{"compound": "the aqueous cleavage of the Ge-N bond of GeF3-NHGe(OH)3 (a cluster model of the oxidised surface of a nitride of Ge) by HF with H3O⁺", "system": "3 further explicit waters, etchant at 1 mol/L, its parts already together, associative path", "method": "ωB97M-V/SMD//B3LYP-D4", "remark": "this method missed its lab check; no saddle was found, so a constrained structure stands in for it", "Gibbs free energy of the fourth transition state (Ge-N bond cleavage) relative to the separated reactants at 25 °C [kJ/mol]": -14.3}
{"compound": "orthorhombic TiSi", "space_group": "Pnma", "system": "S interstitial migration, in the fastest direction, along [010], under 1 bar of S2, as if the solution stayed dilute and no compound formed", "method": "r²SCAN + harmonic transition-state theory", "remark": "not checked against measurements", "log10 P (permeability in atoms/m/s, T = 100 °C)": -36.0, "log10 P (permeability in atoms/m/s, T = 400 °C)": -12.3, "log10 P (permeability in atoms/m/s, T = 800 °C)": -1.3}
{"compound": "tetragonal TiAlN2", "space_group": "I4_1/amd", "system": "C trapped at a vacancy of N, C next to 3 Al and 3 Ti, including the vacancy's formation, C taken from diamond, removed N referred to the pure element", "method": "DFT-r2SCAN", "remark": "not checked against measurements", "E_sol (no ZPE) [eV]": 2.10}
{"compound": "TiN/o-Hf0.5Zr0.5O2/TiN stack in short circuit ((001)-oriented Pca2_1 film, Ti-terminated (111) electrodes)", "system": "8 cation planes thick, ordered alloy, rock-salt TiN strained to fit the film, abrupt single-domain model, polarization counted from cubic fluorite, polarized from bottom to top, with one O moved from the film's outermost layer into the electrode at the top interface, one per 79 Å², neutral cell", "method": "PBEsol with a finer k-mesh on r²SCAN+rVV10 geometries", "remark": "the same calculation in r2SCAN+rVV10 missed its lab check; an electrode reconstructed; the defect may be spread over several sites; the film became distorted at an interface", "energy to remove that O from the film and insert it into the electrode [eV]": 0.32}
{"compound": "hydroxyl-covered m-HfO2(-111) with terminal OH at 2.3/nm², bridging OH at 2.3/nm² and H2O at 2.3/nm²", "system": "surface Hf atom (bonded to 6 O, and to 2 F of the adsorbate; 1.6 Å below the adsorbate-free surface's top heavy atom) beside reacted F2 (split into 2 × F (on Hf)), coverage 0.76 per nm²", "method": "PBEsol ΔSCF on r²SCAN+rVV10 geometries", "remark": "its lab check passed, but had no case like this; its calibration, in a metal, may not carry over; other products may be lower; less sure for a transition metal in a compound", "binding energy Eb of the hafnium 4f7/2 level with respect to the vacuum level of the surface without adsorbates (calibrated to one measured line) [eV]": 20.75}
{"compound": "non-crystalline In–Ga–Zn oxide with [In]:[Ga]:[Zn] = 2:1:3", "system": "O atom (bonded to 2 In and 2 Zn; 3.31 Å from the defect) at an O vacancy holding one H (charge +1; as H on metal; the missing O was bonded to 2 In and 2 Zn; nearest metals Zn at 2.0 Å, In at 2.1 Å, In at 2.4 Å, Zn at 2.5 Å and Zn at 3.5 Å)", "method": "DFT-r2SCAN", "remark": "not checked against measurements; a learned potential made the glass; without the cell's charged background, about 0.2 eV higher per unit of positive charge; with the core hole its sign may differ", "O 1s binding energy shift in the initial-state approximation, relative to the O mean in the pristine film [eV]": 0.12, "initial-state O 1s core-level shift (CLS) from the same atom's binding energy in the pristine structure [eV]": 0.12}
{"compound": "non-crystalline In–Ga–Zn oxide with [In]:[Ga]:[Zn] = 1:1:2", "system": "Zn atom (bonded to 4 O; 3.83 Å from the defect) at an O vacancy holding one H (charge +1; as H on metal; the missing O was bonded to 1 In and 2 Zn; nearest metals Zn at 1.9 Å, Zn at 1.9 Å, In at 2.8 Å, Ga at 3.2 Å and Ga at 3.4 Å)", "method": "LAK on r²SCAN geometries", "remark": "such values missed their lab check; a learned potential made the glass", "⁶⁷Zn quadrupolar coupling constant C_Q [MHz]": 49.3}
{"compound": "dissociation of MoBr3* into MoBr2* and Br* on Si-terminated hexagonal MoSi2(10-11)", "method": "rev-vdW-DF2", "remark": "this method puts whole depositions too far uphill; the surface itself rearranges", "ΔEr (each adsorbed species calculated separately) [eV]": -0.47}
{"compound": "Ga_Al defect near the Al2O3-on-GaN(0001) interface", "system": "4.9 Å into the amorphous Al2O3 from interface 2, the N face, (000-1), of GaN against Al2O3, at a site bonded to 5 O", "method": "DFT-r2SCAN", "remark": "one site in one model; shallow levels aren't counted", "stable charge state q for EF anywhere in the GaN band gap [e]": 0.00}
{"compound": "heavily Zr-doped GaN (P6₃mc) at a doping level of 6.1×10²⁰ cm⁻³ (1.39% of Ga replaced)", "system": "periodic array of neutral dopants, at the undoped r2SCAN lattice, no spin-orbit coupling", "method": "DFT-r2SCAN", "remark": "the same calculation in HSE06 missed its lab check", "Fermi level relative to the valence band maximum [eV]": 3.314, "doping-induced increase in optical bandgap [eV]": 1.108, "optical effective mass of electrons m*_opt [m₀]": 0.377, "intraband plasma frequency [eV]": 1.49}
{"compound": "surface obtained by adding 7.1 Cl atoms per nm² to bare W(110)", "system": "recoil ejection of WCl from the surface, kick along the outward normal to the group WCl as a whole with ligands that it shared with its neighbours, which has 10 W-W, 1 W-Cl and 2 Cl-W bonds to the surface and whose W lies 1.93 Å below the highest atom, 0.85 nm² cell at 0 K, one trajectory after a recoil of 12.68 eV", "method": "r²SCAN molecular dynamics", "restoring force on the WCl group at t = 16.15 fs [eV/Å]": 4.36, "restoring force on the WCl group at t = 33.79 fs [eV/Å]": 5.36, "restoring force on the WCl group at t = 53.72 fs [eV/Å]": 3.37, "restoring force on the WCl group at t = 76.16 fs [eV/Å]": 3.30, "restoring force on the WCl group at t = 101.92 fs [eV/Å]": 3.01, "restoring force on the WCl group at t = 136.14 fs [eV/Å]": 2.31}
{"compound": "oxygen vacancy (V_O) in amorphous indium tungsten oxide with In:W = 14:1", "system": "mean over sites", "method": "DD-PBE0", "remark": "a learned potential made the glass; leaves out levels buried in the valence band, so may be too shallow; some of its traps are shallow in r2SCAN, and may ionise in a larger cell", "ε_def − E_CBM (occupied Kohn-Sham level), q = 0 [eV]": -1.44}
{"compound": "Pt(111): cyclo[CCHCHCHCHCH]* → cyclo[CCCHCHCHCH]* + H*", "method": "optB88-vdW//rev-vdW-DF2", "remark": "the same calculation in rev-vdW-DF2 missed its lab check", "reaction barrier measured from the adsorbed reactant [eV]": 0.72}
{"compound": "the aqueous cleavage of the Ge-O bond of Ge(OH)-OGeOH (a cluster model of GeO) by water", "system": "3 further explicit waters, in pure water, associative path", "method": "PBE0-D3(BJ)/SMD//B3LYP-D4", "remark": "this method missed its lab check", "free energy of activation ΔG_act (25 °C, max. rise from reactants or any prior minimum) [kJ/mol]": 26.2, "per-bond log10 TST rate (rate in s⁻¹) in water alone at T = 25 °C": 8.2}
{"compound": "tetragonal IrO2", "space_group": "P4_2/mnm", "system": "Mg diffusion via vacancies, on Ir's site, paired with a vacancy of Ir", "method": "RPBE on r²SCAN geometries", "remark": "not checked against measurements; a structure wasn't relaxed in its final electronic state", "solute–vacancy binding energy (positive = attractive) [eV]": 0.02}
{"compound": "the gas-phase protolysis Ga(C2H5)3 + CH3SH → Ga(C2H5)2(CH3S) + C2H6", "method": "transition-state theory with Eckart tunneling on r²SCAN-D4//ωB97X-D3(BJ)", "remark": "the same calculation in ωB97M-V missed its lab check on rates", "log10 of the high-pressure-limit rate constant (cm³ molecule⁻¹ s⁻¹) at 100 °C": -16.8, "log10 of the high-pressure-limit rate constant (cm³ molecule⁻¹ s⁻¹) at 200 °C": -16.4, "log10 of the high-pressure-limit rate constant (cm³ molecule⁻¹ s⁻¹) at 300 °C": -16.1, "log10 of the high-pressure-limit rate constant (cm³ molecule⁻¹ s⁻¹) at 400 °C": -15.9}
{"compound": "amorphous Ga-Zn oxide (Ga:Zn = 2:1)", "system": "Ga atom (bonded to 4 O at 1.80 to 1.90 Å) (the lower in coupling of 2 such), defect-free, quenched sample 6", "method": "HSE06 on r²SCAN geometries", "remark": "such values missed their lab check; a learned potential made the glass", "⁷¹Ga quadrupole coupling constant (C_Q) [MHz]": -24.7}
{"compound": "W(CO)6/GaAs(110) adsorption system with a bare substrate", "system": "coverage 0.74 per nm², intact", "method": "r²SCAN+rVV10", "remark": "this method missed its lab check", "binding energy to the surface (negative if bound) [eV]": -0.58}
{"compound": "hexagonal GaN", "space_group": "P6_3mc", "system": "interstitial O at the threading edge (a-type) dislocation, Burgers vector 1/3⟨11-20⟩, line along [0001], glide plane (1-100), core structure: 5/7 ring, one defect per 10.4 Å of line", "method": "DFT-r2SCAN", "remark": "this method missed its lab check in Si", "segregation energy to the dislocation with EF at VBM + 1.14 eV, sign chosen so that positive means attraction [eV]": 4.20, "segregation energy to the dislocation with EF at VBM + 1.99 eV, sign chosen so that positive means attraction [eV]": 4.24}
{"compound": "SiO2/Si(110)", "system": "O atom (bonded to 2 Si at 1.64 to 1.67 Å with an angle of 141°; 2.6 Å from the defect's centre; 0.4 Å into the Si from the interface) at a Si vacancy (charge -1; spin moment 1 μB; 2.9 Å into the Si from the interface) in a stack", "method": "PBEsol ΔSCF on HSE06 geometries", "remark": "atoms' shifts narrowly missed their lab check; one small model of the interface; the mean of any spin-split line; includes this model's interface dipole", "O 1s binding energy shift relative to the average inside the defect-free amorphous SiO2 [eV]": -1.33}
{"compound": "amorphous Ga-Zn-O with Ga:Zn = 1:1", "system": "Zn atom (neighbours O at 1.95, 1.98, 1.98 and 2.13 Å; nearest metal Zn at 2.66 Å; 4.02 Å from the defect) at an O vacancy holding one H (charge 0; as H on metal; the missing O was bonded to 1 Ga and 3 Zn; nearest metals Zn at 1.9 Å, Zn at 2.1 Å, Ga at 2.1 Å, Zn at 3.0 Å and Ga at 3.3 Å)", "method": "LAK on r²SCAN geometries", "remark": "not checked against measurements; a learned potential made the glass; the structure isn't a minimum in HSE06; it may ionize in a larger cell; the isotropic part lacks core polarization; this form is never the stable one in HSE06", "isotropic value of the ⁶⁷Zn hyperfine A tensor [MHz]": 73.8, "⁶⁷Zn hyperfine tensor eigenvalue closest to zero [MHz]": 70.0, "⁶⁷Zn HFC tensor principal value of intermediate magnitude [MHz]": 71.6, "⁶⁷Zn hyperfine tensor eigenvalue of greatest magnitude [MHz]": 79.8}
{"compound": "7 atomic layers of Ta-terminated rocksalt TaN(111) sandwiched between B20 CoSi(001) electrodes", "system": "listed from the bottom up, matched at 5:12:5 surface cells, strained by up to 2.7%, each crystal's close-packed rows turned from the last one's by 7° then 7°", "method": "RPBE", "remark": "the same calculation in r2SCAN missed its lab check; an idealized interface", "Wad at the lower CoSi/TaN interface [J m-2]": 3.73}
{"compound": "CH3F adsorbed on Al/Cu-terminated θ-CuAl2(101)", "method": "r²SCAN+rVV10//rev-vdW-DF2", "remark": "the same calculation in rev-vdW-DF2 missed its lab check", "ΔE_ads (negative for stable adsorption) [eV]": -0.23, "reaction energy to form it from the gases CH4, HF and H2 [eV]": 0.97}
{"compound": "bare (0001)-oriented ruthenium surface", "system": "Si atom (bonded to 3 O and C) of intact adsorbed (3-aminopropyl)triethoxysilane, coverage 0.63 per nm²", "method": "r²SCAN+rVV10", "length of the shortest silicon–oxygen bond [Å]": 1.63, "distance from Si to its farthest bonded O neighbor [Å]": 1.65, "length of the Si–C bond [Å]": 1.85, "height h above the top non-H atom of the adsorbate-free slab [Å]": 3.0}